Calculated properties

When the reaction W(CO)6 → W(CO)5* + CO at a full inhibitor layer of (dimethylamino)trimethylsilane (bound by SiMe3(NMe2) + H* → SiC3H9* + C2H7N; 2.8 per nm²) on amorphous SiO2 surface with an OH density of 4.1 nm⁻² (lateral cell area: 1.45 nm²) is calculated with r2SCAN+rVV10 (remark: an unconfirmed saddle; one patch of a glass that a learned potential made; the slab has a lower form), the reacting W-O distance at the transition state is 3.73 Å and the reacting W-C distance at the transition state is 3.86 Å. We ran r2SCAN ΔSCF on r2SCAN+rVV10 geometries on a surface Ru atom (bonded to 9 Ru, and to F of the adsorbate; level with the adsorbate-free surface's top heavy atom; one of 7 alike) beside the adsorbed product of the step WF6 → WF5* + F* on bare Ru(0001) surface (0.99 nm⁻² coverage) (remark: its lab check passed, but had no case like this; the product may have lower forms) and found that its core-level Ru 3d5/2 binding energy (from the Fermi level, calibrated to one measured line) is 279.76 eV, its core-level Ru 3d5/2 binding-energy shift (relative to the substrate's own line) is -0.24 eV, its initial-state part of the Ru 3d5/2 shift (relative to the substrate's own line) is -0.17 eV and its final-state (screening) part of the Ru 3d5/2 shift (relative to the substrate's own line) is -0.07 eV. We ran HSE06 on r2SCAN geometries on an O atom (bonded to 4 Ga; 3.96 Å from the defect) at an O vacancy holding one H (charge +1; as H on metal; the missing O was bonded to 2 Ga and 1 Zn; nearest metals Ga at 1.9 Å, Ga at 2.0 Å, Ga at 3.2 Å, Ga at 3.3 Å and Zn at 3.5 Å) in a-GaZnO (Ga:Zn = 5:1) (remark: such values missed their lab check; a learned potential made the glass) and found that its quadrupole coupling C_Q of ¹⁷O is -2.80 MHz. We ran transition-state theory on HSE06-D3(BJ)//r2SCAN+rVV10 (no better than guessing on published processes) on the initial uptake of bis(ethylcyclopentadienyl)ruthenium after the inhibitor bis(dimethylamino)dimethylsilane (100 Pa; a full layer wherever it stays) on Cu with native oxide, represented by Cu2O(100) bearing 5.6 bridging OH/nm², compared to SiOCH-like methylated a-SiO2 bearing 2.8 Si-CH3/nm² and 1.4 OH/nm² (p_precursor = 10 Pa) (remark: r2SCAN+rVV10 missed its lab check on sticking probabilities; first steps on ideal surfaces, not a film's selectivity; one patch of a glass that a learned potential made; the slab may have a lower form; this approach missed its lab check on selectivity; uptake on SiOCH may be too high; uptake on oxidised Cu is rough) and found that its log10 of the uptake rate on oxidised Cu over that on SiOCH (250 °C) is 14.6 and its log10 of the uptake rate on oxidised Cu over that on SiOCH (350 °C) is 12.0. When a neutral Se atom interacting with a neutral Kr atom in vacuum (classical trajectories on the repulsive branch of the lowest potential curve found, at the stated c.m. energy) is calculated with scalar-relativistic LDA (remark: not checked against measurements), the momentum-transfer cross section (at 100 eV) is 4.49 Å², the momentum-transfer cross section (at 300 eV) is 2.72 Å², the momentum-transfer cross section (at 1000 eV) is 1.45 Å² and the momentum-transfer cross section (at 3000 eV) is 0.760 Å². We ran B3LYP-D4/C-PCM on the first intermediate in the aqueous cleavage of the Si-O bond of Si(OSiH3)(OH)2-OH (a cluster model of SiO2) by HF (3 further explicit waters, etchant at 1 mol/L, associative path; at this point: adduct) and found that its Si-O distance (bond to the leaving group) is 1.690 Å, its Si-F distance (new bond) is 1.745 Å and its angle between the new bond and the bond to the leaving group is 90 degrees. When a 5-atom Ir cluster on Cu(111) (unreacted with the surface) is calculated with r2SCAN+rVV10 (remark: this method missed its lab check; a larger cell may hold a lower, longer shape; the program warned about an electronic state), the energy of the heaped or upright form less the flat-lying form is 0.87 eV. When a carbon vacancy defect in 4H-SiC (C(k) site, total magnetization 1 μ_B (q = -1) and 0 μ_B (q = -2)) is calculated with r2SCAN (remark: one charge is never the lowest (negative U); this level is far from its measurements; such barriers missed their lab check, and real ones can be far lower), the classical capture barrier from the configuration-coordinate curves (electron capture at charge -1) is 0.07 eV, the Marcus capture barrier (electron capture at charge -1) is 0.05 eV and the Marcus capture barrier (hole capture at charge -2) is 1.20 eV. When strontium replacing silicon in β-Si3N4 (space group P6_3/m) is calculated with HSE06 (remark: this charge state isn't settled), the distance from the Sr atom to its nearest neighbour, N (charge +4) is 2.40 Å, the displacement of the Sr atom from the lattice site (charge +4) is 2.57 Å, the distance from the Sr atom to its nearest neighbour, N (charge +3) is 2.39 Å, the displacement of the Sr atom from the lattice site (charge +3) is 2.49 Å, the distance from the Sr atom to its nearest neighbour, N (charge -1) is 2.33 Å and the displacement of the Sr atom from the lattice site (charge -1) is 2.25 Å. We ran ωB97M-V//ωB97X-D3(BJ) on the gas-phase oxidative addition Ir(acac)(cod) + SiH4 → IrH(SiH3)(acac)(cod) (acac: acetylacetonate, cod: 1,5-cyclooctadiene) (remark: this method missed its lab check on activation energies) and found that its activation enthalpy at 298 K (from separated reactants, singlet path) is 23.4 kJ/mol. When the complex formed by hydrogen in an interstitial position and hydrogen in an interstitial position in beta-Ga2O3 (charge 0, Cs symmetry, atom: the other of the defect's two H, with 1 H as neighbours) is calculated with r2SCAN (remark: the structure may be metastable in r2SCAN), the single-atom (Einstein) wavenumber (stiffest axis, with all other atoms held) is 3159 cm-1, the single-atom (Einstein) wavenumber (middle axis, with all other atoms held) is 885 cm-1 and the single-atom (Einstein) wavenumber (softest axis, with all other atoms held) is 758 cm-1. When an O atom (bonded to 1 Ga and 3 Zn at 1.87 to 2.03 Å) in amorphous In-Ga-Zn-O (In:Ga:Zn = 1:3:6) (non-defective cell, melt-quench realization 2) is calculated with r2SCAN (remark: such values missed their lab check; a learned potential made the glass; the sign means little, as η is near 1), the quadrupole coupling C_Q of ¹⁷O is -1.41 MHz and the field-gradient asymmetry η is 0.95. We ran harmonic transition-state theory on RPBE//rev-vdW-DF2 on SiHI2* ⟶ SiI2* + H* at the Si-terminated (011) facet of PtSi (lattice constants b < a < c) and found that its log10 of the forward rate constant in s⁻¹ (200 °C) is 5.0, its log10 of the forward rate constant in s⁻¹ (300 °C) is 6.5, its log10 of the forward rate constant in s⁻¹ (400 °C) is 7.5 and its log10 of the backward rate constant in s⁻¹ (300 °C, per site at unit coverages) is 5.2. We ran r2SCAN+rVV10 on the reaction Si-O + HBr → Si-Br + H-O of one molecule with one Si-O bond in a-Si2N2O (site selected as typical, Si–O distance 1.63 Å, first shell of 2 O and 2 N for the attacked Si and 2 Si for the leaving O, Si–O–Si = 135°) (remark: a learned potential made the glass; the highest of 2 saddles) and found that its calculated gap of the cell at Γ (at the transition state) is 3.35 eV. We ran rev-vdW-DF2 on r2SCAN+rVV10 geometries on one Ne atom in hydrogenated amorphous carbon (a-C:H) with 36% H (modelled as C96H54) (at one cell's bottleneck, in a ring of 26 C atoms, centred 1.43 Å from the nearest atom of the undisturbed glass, closest contact Ne to H 1.92 Å) (remark: not checked against measurements; the glass is a bond-switching model) and found that its barrier to permeation (highest point of the easiest path through the glass, relative to the free gas) is 1.12 eV and its barrier to diffusion (highest point of the easiest path through the glass, relative to the lowest site) is 1.24 eV. When the reaction Al(CH3)(Cp)* → Al(CH3)* + (Cp)* on Al/Ni-terminated NiAl(110) is calculated with harmonic transition-state theory on RPBE//rev-vdW-DF2 (remark: the saddle is mainly another motion than the bond's breaking), the log10 of the forward rate constant in s⁻¹ (200 °C) is 7.2, the log10 of the forward rate constant in s⁻¹ (300 °C) is 8.0, the log10 of the forward rate constant in s⁻¹ (400 °C) is 8.5 and the log10 of the backward rate constant in s⁻¹ (300 °C, per site at unit coverages) is 9.4. We ran collision-limit rate theory on ωB97M-V//ωB97X-D3(BJ) on the gas-phase metathesis of RhCl(CO)2 with SiH3N(CH3)2 to form Rh(N(CH3)2)(CO)2 and SiH3Cl (remark: not checked against measurements; no saddle was found, and the real rate may be far lower; the pair may be trapped as a complex) and found that its log10 of an upper bound on the rate constant in cm³ molecule⁻¹ s⁻¹ (100 °C, high-pressure limit) is -15.4, its log10 of an upper bound on the rate constant in cm³ molecule⁻¹ s⁻¹ (200 °C, high-pressure limit) is -14.4, its log10 of an upper bound on the rate constant in cm³ molecule⁻¹ s⁻¹ (300 °C, high-pressure limit) is -13.7 and its log10 of an upper bound on the rate constant in cm³ molecule⁻¹ s⁻¹ (400 °C, high-pressure limit) is -13.2. We ran optB88-vdW//rev-vdW-DF2 on the reaction Mo(N(CH3)2)4* → Mo(N(CH3)2)3* + N(CH3)2* on Si-terminated tetragonal MoSi2(112) precovered with 15.7 Si per nm² (simulation cell of 1.65 nm² in the surface plane) (remark: the same calculation in rev-vdW-DF2 missed its lab check on clean surfaces' barriers; the barrier may be too high, as the path starts above the reactants' lowest state; the search may have missed a lower arrangement of the layer; the layer is metastable; the clean surface's value is doubtful; the clean surface's cell may differ in width; it binds differently on the clean surface) and found that its energy of the transition state less that on the clean surface, both relative to the gas is -0.91 eV. When the gas-phase dissociative electron attachment e⁻ + MoO2Cl(OiPr) → MoOCl(OiPr)⁻ + O is calculated with PBE0-D3(BJ)//ωB97X-D3(BJ) (remark: not checked against measurements), the thermochemical threshold energy at 0 K is 4.76 eV. When aluminum atoms randomly occupying lithium lattice sites in Al1 Li1 (space group Fd-3m) (12% of Li sites, equivalent to 6.2 per 100 total lattice sites) is calculated with PBEsol (remark: a cell changed shape, which a film might not allow), the root-mean-square displacement of the atoms from their lattice sites is 0.31 Å and the largest principal strain against the perfect crystal at equal volume (in any cell, uncertain by up to 2 points) is 8.3 %. When oxygen vacancy near the interface of silicon (001) with SiO2 (0.6 Å from interface 2 in a-SiO2, coordinated by 2 Si) is calculated with TASK (remark: one site in one model; shallow levels aren't counted), the stable charge across the gap of Si is 0.00 e. We ran r2SCAN on ZnO (P63mc) with Hf on 1.39% of the Zn sites (5.9×10²⁰ cm⁻³) (periodic array of neutral dopants, at the undoped r2SCAN lattice, no spin-orbit coupling) (remark: the same calculation in HSE06 missed its lab check) and found that its calculated change in the band gap on doping (between the host-like band edges) is -0.028 eV. We ran ωB97M-V//ωB97X-D3(BJ) on the gas-phase dissociative electron attachment e⁻ + Zn(CH2SiMe3)Cl → ZnCl⁻ + CH2SiMe3 (remark: not checked against measurements) and found that its thermochemical threshold energy at 0 K is 1.10 eV. When Ca (space group Im-3m) (r2SCAN-optimized geometry) is calculated with LAK (remark: the lattice has imaginary phonons at 295 K in one or more functionals), the mean Fermi velocity is 5.88 ×10⁵ m/s.